{"formula": "zinc tin oxide ZnSnO3", "sg": "C2/m", "case": "-1% uniaxial strain along [010]", "xc": "PBEsol", "longest O–X distance (X = first-shell neighbor) [angstrom]": 2.187, "average transverse strain [%]": 0.329}
{"formula": "barium titanium oxide BaTiO3", "sg": "C2221", "case": "+1% uniaxial strain along [001]", "xc": "PBE", "longest O–X distance (X = first-shell neighbor) [angstrom]": 2.007, "average transverse strain [%]": -0.152}
{"formula": "CsHSO4", "sg": "P21/c", "case": "-1% biaxial strain in the (100) plane", "xc": "PBE", "longest O–X distance (X = first-shell neighbor) [angstrom]": 1.548, "(100) out-of-plane strain [%]": 0.991}
{"formula": "aluminum tantalum niobium oxide Al2TaNbO8", "sg": "Cm", "case": "+2.4% biaxial strain in the (010) plane", "xc": "PBE", "longest O–X distance (X = first-shell neighbor) [angstrom]": 2.262, "(010) out-of-plane strain [%]": -1.553}
{"formula": "O8 P2 Te1", "sg": "Pnnm", "case": "+4.5% biaxial strain in the (001) plane", "xc": "PBE", "longest O–X distance (X = first-shell neighbor) [angstrom]": 1.620, "(001) out-of-plane strain [%]": -1.686}
{"formula": "Cl1 O8 Pb2 Se2 V1", "sg": "P21", "case": "at 4 GPa", "xc": "r2SCAN", "longest O–X distance (X = first-shell neighbor) [angstrom]": 1.962, "(V − V_0)/V_0 [%]": -6.614}
{"formula": "Ge3 O8 Si1", "sg": "Immm", "case": "at 1.5 GPa", "xc": "PBEsol", "longest O–X distance (X = first-shell neighbor) [angstrom]": 1.917, "(V − V_0)/V_0 [%]": -0.618}
{"formula": "H-LaBO3", "sg": "P21/m", "case": "-2% uniaxial strain along [001]", "xc": "PBE", "longest O–X distance (X = first-shell neighbor) [angstrom]": 1.384, "average transverse strain [%]": 0.455}
{"formula": "tungsten titanium oxide WTiO4", "sg": "Cmmm", "xc": "PBE", "longest O–X distance (X = first-shell neighbor) [angstrom]": 2.035}
{"formula": "hafnium zirconium oxide HfZrO4", "sg": "Pmmn", "xc": "PBE", "longest O–X distance (X = first-shell neighbor) [angstrom]": 2.077}
{"formula": "Bi2Al4O9", "sg": "Pbam", "case": "+1% biaxial strain in the (001) plane", "xc": "PBEsol", "longest O–X distance (X = first-shell neighbor) [angstrom]": 2.162, "(001) out-of-plane strain [%]": -0.481}
{"formula": "potassium strontium lanthanum oxide K2Sr3La2O7", "sg": "Immm", "xc": "PBEsol", "longest O–X distance (X = first-shell neighbor) [angstrom]": 2.838}
{"formula": "copper indium aluminum oxide Cu2InAlO4", "sg": "P2/m", "case": "-2.4% biaxial strain in the (001) plane", "xc": "PBE", "longest O–X distance (X = first-shell neighbor) [angstrom]": 2.177, "(001) out-of-plane strain [%]": 1.139}
{"formula": "iron gallium oxide Fe2GaO4", "sg": "Imma", "xc": "PBEsol", "longest O–X distance (X = first-shell neighbor) [angstrom]": 2.039}
{"formula": "Ge1 O2", "sg": "C2221", "case": "+2% biaxial strain in the (001) plane", "xc": "PBEsol", "longest O–X distance (X = first-shell neighbor) [angstrom]": 1.756, "(001) out-of-plane strain [%]": -0.482}
{"formula": "NbRuO4", "sg": "Cmmm", "case": "+1% biaxial strain in the (010) plane", "xc": "r2SCAN", "longest O–X distance (X = first-shell neighbor) [angstrom]": 2.035, "(010) out-of-plane strain [%]": -0.460}